Calculated properties

- ZnPtTeO6 in P42nm: r2SCAN 5p orbital population per Te atom (occupied states) 1.3, occupied Te 5p band center relative to the valence band maximum -6.50 eV, 2p orbital population per O atom (occupied states) 5.0, occupied O 2p band center relative to the valence band maximum -3.79 eV
- Ac(SeO3)Cl in Pnma, No. 62: r2SCAN 3p orbital population per Cl atom (occupied states) 5.4, occupied Cl 3p band center relative to the valence band maximum -1.08 eV, 2p orbital population per O atom (occupied states) 4.7, occupied O 2p band center relative to the valence band maximum -2.13 eV
- Ta2NbMo in F-43m: r2SCAN 5d orbital population per Ta atom (occupied states) 4.0, normalized first moment of the occupied Ta 5d projected density of states about EF -1.78 eV, 4d orbital population per Nb atom (occupied states) 4.3, normalized first moment of the occupied Nb 4d projected density of states about EF -1.88 eV, 4d orbital population per Mo atom (occupied states) 5.3, normalized first moment of the occupied Mo 4d projected density of states about EF -1.93 eV
- Hf-Zr-Ga compound Hf4ZrGa in C2/m, No. 12: r2SCAN 5d orbital population per Hf atom (occupied states) 3.0, normalized first moment of the occupied Hf 5d projected density of states about EF -1.57 eV, 4d orbital population per Zr atom (occupied states) 3.2, normalized first moment of the occupied Zr 4d projected density of states about EF -1.48 eV, 4s orbital population per Ga atom (occupied states) 1.1, normalized first moment of the occupied Ga 4s projected density of states about EF -6.83 eV
- Y7NBr12 in R-3, No. 148: r²SCAN+rVV10 4d orbital population per Y atom (occupied states) 1.8, normalized first moment of the occupied Y 4d projected density of states about EF -3.19 eV, 2p orbital population per N atom (occupied states) 4.1, normalized first moment of the occupied N 2p projected density of states about EF -4.19 eV, 4p orbital population per Br atom (occupied states) 5.3, normalized first moment of the occupied Br 4p projected density of states about EF -5.24 eV
- C6H8Li2O10S2 in P-1: r²SCAN+rVV10 3p orbital population per S atom (occupied states) 1.5, occupied S 3p band center relative to the valence band maximum -7.24 eV
- Ba3Sr4O7 in Immm: r2SCAN 5p orbital population per Ba atom (occupied states) 5.9, occupied Ba 5p band center relative to the valence band maximum -10.71 eV, 2p orbital population per O atom (occupied states) 5.4, occupied O 2p band center relative to the valence band maximum -1.07 eV
- potassium molybdenum arsenide K2Mo3As3 in P-6m2, No. 187: r²SCAN+rVV10 4p orbital population per As atom (occupied states) 3.9, normalized first moment of the occupied As 4p projected density of states about EF -2.47 eV
- platinum copper indium boride Pt4Cu2In2B in I4/mmm, No. 139: r2SCAN 5p orbital population per In atom (occupied states) 2.2, normalized first moment of the occupied In 5p projected density of states about EF -4.62 eV, 2p orbital population per B atom (occupied states) 2.6, normalized first moment of the occupied B 2p projected density of states about EF -5.96 eV
- Mg8CuIn2 in Immm: r2SCAN 3d orbital population per Cu atom (occupied states) 9.9, normalized first moment of the occupied Cu 3d projected density of states about EF -3.36 eV, 5s orbital population per In atom (occupied states) 1.7, normalized first moment of the occupied In 5s projected density of states about EF -5.85 eV, 5p orbital population per In atom (occupied states) 3.9, normalized first moment of the occupied In 5p projected density of states about EF -2.51 eV
- nickel rhodium zinc boride NiRh5Zn2B2 in P4/mbm, No. 127: r2SCAN 2p orbital population per B atom (occupied states) 2.4, normalized first moment of the occupied B 2p projected density of states about EF -4.90 eV
- K3PaNp2O9 in C2: r²SCAN+U 6d orbital population per Np atom (occupied states) 1.6, occupied Np 6d band center relative to the valence band maximum -3.79 eV, 5f orbital population per Np atom (occupied states) 3.6, occupied Np 5f band center relative to the valence band maximum -1.61 eV, 2p orbital population per O atom (occupied states) 4.7, occupied O 2p band center relative to the valence band maximum -2.84 eV
- ErCo3Ga2 in P6/mmm: r2SCAN 4p orbital population per Ga atom (occupied states) 2.5, normalized first moment of the occupied Ga 4p projected density of states about EF -3.71 eV
- Ca-Zn-Al compound Ca2Zn2Al3 in C2/m, No. 12: r2SCAN 3d orbital population per Zn atom (occupied states) 9.9, normalized first moment of the occupied Zn 3d projected density of states about EF -7.49 eV, 3p orbital population per Al atom (occupied states) 3.0, normalized first moment of the occupied Al 3p projected density of states about EF -2.62 eV
- barium iron nitride BaFeN3 in C2/m, No. 12: r2SCAN 5p orbital population per Ba atom (occupied states) 6.0, normalized first moment of the occupied Ba 5p projected density of states about EF -13.19 eV, 3d orbital population per Fe atom (occupied states) 6.5, normalized first moment of the occupied Fe 3d projected density of states about EF -2.75 eV, 2p orbital population per N atom (occupied states) 3.7, normalized first moment of the occupied N 2p projected density of states about EF -5.32 eV
- strontium manganese rhodium oxide SrMnRhO6 in P312, No. 149: r2SCAN 3d orbital population per Mn atom (occupied states) 4.8, occupied Mn 3d band center relative to the valence band maximum -3.48 eV, 4d orbital population per Rh atom (occupied states) 6.5, occupied Rh 4d band center relative to the valence band maximum -4.74 eV, 2p orbital population per O atom (occupied states) 4.8, occupied O 2p band center relative to the valence band maximum -2.98 eV
- cesium thallium scandium iodide CsTl2ScI6 in R3, No. 146: r²SCAN+rVV10 5p orbital population per Cs atom (occupied states) 6.0, occupied Cs 5p band center relative to the valence band maximum -7.79 eV, 6s orbital population per Tl atom (occupied states) 2.0, occupied Tl 6s band center relative to the valence band maximum -4.00 eV, 6p orbital population per Tl atom (occupied states) 1.0, 3d orbital population per Sc atom (occupied states) 1.6
- Sc-Mg-Ag-Au compound Sc2Mg3Ag2Au in P-4m2, No. 115: r2SCAN 3d orbital population per Sc atom (occupied states) 2.1, normalized first moment of the occupied Sc 3d projected density of states about EF -1.62 eV, 4d orbital population per Ag atom (occupied states) 9.8, normalized first moment of the occupied Ag 4d projected density of states about EF -5.21 eV, 5d orbital population per Au atom (occupied states) 9.7, normalized first moment of the occupied Au 5d projected density of states about EF -5.06 eV
- La-Cu-Zn compound LaCu3Zn2 in Cmcm, No. 63: r2SCAN 3d orbital population per Zn atom (occupied states) 10, normalized first moment of the occupied Zn 3d projected density of states about EF -7.50 eV
- thallium silver nickel fluoride TlAg2NiF8 in P2/m, No. 10: r²SCAN+U 6s orbital population per Tl atom (occupied states) 0.7, occupied Tl 6s band center relative to the valence band maximum -6.89 eV, 6p orbital population per Tl atom (occupied states) 0.5, occupied Tl 6p band center relative to the valence band maximum -4.95 eV, 4d orbital population per Ag atom (occupied states) 9.6, occupied Ag 4d band center relative to the valence band maximum -1.97 eV
- sodium thallium osmium oxide Na2Tl3OsO6 in C2/m, No. 12: r2SCAN 6s orbital population per Tl atom (occupied states) 1.6, normalized first moment of the occupied Tl 6s projected density of states about EF -4.76 eV, 6p orbital population per Tl atom (occupied states) 0.8, normalized first moment of the occupied Tl 6p projected density of states about EF -4.52 eV, 5d orbital population per Os atom (occupied states) 5.0, normalized first moment of the occupied Os 5d projected density of states about EF -5.78 eV
- C38H20N4O2 in P-1, No. 2: r²SCAN+rVV10 2p orbital population per C atom (occupied states) 2.7, occupied C 2p band center relative to the valence band maximum -5.23 eV, 1s orbital population per H atom (occupied states) 0.7, occupied H 1s band center relative to the valence band maximum -5.89 eV, 2p orbital population per O atom (occupied states) 4.1, occupied O 2p band center relative to the valence band maximum -5.27 eV
- Mn-Rh compound MnRh4 in I4/m, No. 87: r2SCAN 3d orbital population per Mn atom (occupied states) 5.5, normalized first moment of the occupied Mn 3d projected density of states about EF -2.93 eV, 4d orbital population per Rh atom (occupied states) 8.2, normalized first moment of the occupied Rh 4d projected density of states about EF -2.96 eV
- Ba5Cd2Sb5F in Cmcm, No. 63: r²SCAN+rVV10 5p orbital population per Ba atom (occupied states) 6.0, normalized first moment of the occupied Ba 5p projected density of states about EF -13.66 eV, 4d orbital population per Cd atom (occupied states) 10, normalized first moment of the occupied Cd 4d projected density of states about EF -8.98 eV, 5s orbital population per Sb atom (occupied states) 1.8, normalized first moment of the occupied Sb 5s projected density of states about EF -8.69 eV
- lithium lanthanum tungsten oxide LiLa2WO6 in P21/c, No. 14: r²SCAN+U 5d orbital population per La atom (occupied states) 1.1, occupied La 5d band center relative to the valence band maximum -4.74 eV, 4f orbital population per La atom (occupied states) 0.2, occupied La 4f band center relative to the valence band maximum -3.68 eV, 5d orbital population per W atom (occupied states) 3.2, occupied W 5d band center relative to the valence band maximum -5.38 eV
- vanadium fluoride V2F7 in P21, No. 4: r²SCAN+U 3d orbital population per V atom (occupied states) 2.8, occupied V 3d band center relative to the valence band maximum -4.12 eV, 2p orbital population per F atom (occupied states) 5.5, occupied F 2p band center relative to the valence band maximum -5.46 eV
- Mn-Ni-Pd compound Mn5NiPd6 in Immm, No. 71: r2SCAN 3d orbital population per Mn atom (occupied states) 5.4, normalized first moment of the occupied Mn 3d projected density of states about EF -3.25 eV, 3d orbital population per Ni atom (occupied states) 8.8, normalized first moment of the occupied Ni 3d projected density of states about EF -1.40 eV, 4d orbital population per Pd atom (occupied states) 9.4, normalized first moment of the occupied Pd 4d projected density of states about EF -3.17 eV
- Cr-Ni-Rh compound Cr2Ni9Rh in P4/mmm, No. 123: r2SCAN 3d orbital population per Cr atom (occupied states) 5.2, normalized first moment of the occupied Cr 3d projected density of states about EF -1.90 eV, 3d orbital population per Ni atom (occupied states) 8.8, normalized first moment of the occupied Ni 3d projected density of states about EF -2.27 eV, 4d orbital population per Rh atom (occupied states) 8.4, normalized first moment of the occupied Rh 4d projected density of states about EF -3.33 eV
- Pd-Ag-Au compound PdAgAu14 in Amm2, No. 38: r2SCAN 4d orbital population per Pd atom (occupied states) 9.5, normalized first moment of the occupied Pd 4d projected density of states about EF -2.07 eV, 4d orbital population per Ag atom (occupied states) 9.9, normalized first moment of the occupied Ag 4d projected density of states about EF -4.41 eV, 5d orbital population per Au atom (occupied states) 9.8, normalized first moment of the occupied Au 5d projected density of states about EF -4.20 eV
- Ba-Ca-Zn-Sn compound BaCaZnSn in F-43m, No. 216: r2SCAN 5p orbital population per Ba atom (occupied states) 6.0, occupied Ba 5p band center relative to the valence band maximum -13.78 eV, 3d orbital population per Zn atom (occupied states) 10, occupied Zn 3d band center relative to the valence band maximum -7.41 eV, 5s orbital population per Sn atom (occupied states) 1.7, occupied Sn 5s band center relative to the valence band maximum -6.77 eV
- lanthanum gold germanide LaAu2Ge3 in I4/mmm, No. 139: r2SCAN 4s orbital population per Ge atom (occupied states) 1.5, normalized first moment of the occupied Ge 4s projected density of states about EF -8.86 eV, 4p orbital population per Ge atom (occupied states) 2.8, normalized first moment of the occupied Ge 4p projected density of states about EF -3.59 eV
- sodium gallium bromide Na3GaBr4 in Cmmm, No. 65: r²SCAN+rVV10 4s orbital population per Ga atom (occupied states) 1.9, occupied Ga 4s band center relative to the valence band maximum -2.91 eV, 4p orbital population per Ga atom (occupied states) 1.0, 4p orbital population per Br atom (occupied states) 5.6, occupied Br 4p band center relative to the valence band maximum -2.34 eV